## SrMg2N2(0001)/ZrGeO4(112) heterojunction
r²SCAN+rVV10 with HSE06 band edges results
valence band offset of SrMg2N2 with respect to ZrGeO4: 2.52 eV
conduction band offset of SrMg2N2 with respect to ZrGeO4: -0.352 eV

## NdMg2(111) contact to AlGaN2(010) [wurtzite (10-10)]
r²SCAN+rVV10 with HSE06 band edges results
remark: this method failed a lab check: a barrier's change between two metals on one substrate; 4f levels left out
electron injection barrier: 1.51 eV
hole injection barrier: 2.88 eV

## interface between Ca(111) and Al-terminated V2AlC(0001) (211 MAX structure)
r²SCAN+rVV10 results
work of separation: 1.79 J/m²
work of adhesion Wad (at most 2γ_metal): 1.12 J/m²
Young–Dupré contact angle: 0 degrees
equilibrium interfacial distance d0: 2.58 Å

## Ir(001) on Pb-ended PbTiO3(100) (tetragonal perovskite structure)
r²SCAN+rVV10 results
remark: this method failed a lab check: a work of adhesion's change between two substrates
work of separation: 1.23 J/m²
work of adhesion Wad (at most 2γ_metal): 1.23 J/m²
Young–Dupré contact angle: 131 degrees

## tetragonal titanium silicide (Ti3Si) (P42/n)
r²SCAN results
net spin moment: 0.0 μB/atom

## Fd-3m ZnGa2O4(111) on Pbam Ca2SnO4(010)
r²SCAN+rVV10 results
work of separation: 2.68 J/m²
minimum atom–atom distance between film and substrate: 1.76 Å
interface dipole barrier: -0.0112 eV

## F-43m ZnS(110) on F-43m CuCl(110)
r²SCAN+rVV10 with HSE06 band edges results
valence band offset of ZnS with respect to CuCl: -0.918 eV
conduction band offset of ZnS with respect to CuCl: 0.122 eV

## Al(110)/Li3Sb(110)
r²SCAN+rVV10 results
minimum atom–atom distance between film and substrate: 2.74 Å
interface dipole barrier: 0.537 eV

## Al(100)/WO3(001)
r²SCAN+rVV10 results
minimum atom–atom distance between film and substrate: 1.77 Å
interface dipole barrier: -1.52 eV

## YbSi2(11-20)/MgI2(0001)
r²SCAN+rVV10 results
remark: this method failed a lab check: work of separation
work of separation: 0.321 J/m²

## LaAl0.25Lu0.75O3/KNb0.5Sb0.5O3 on KNb0.5Sb0.5O3(001)
a dielectric-dependent hybrid + SOC results
valence band offset of LaAl0.25Lu0.75O3 with respect to KNb0.5Sb0.5O3: 0.856 eV
theoretical Eg(LaAl0.25Lu0.75O3): 6.34 eV
theoretical Eg(KNb0.5Sb0.5O3): 4.53 eV

## Sb(0001)/PbS(111)
r²SCAN+rVV10 results
remark: this method failed a lab check: work of separation
work of separation: 0.355 J/m²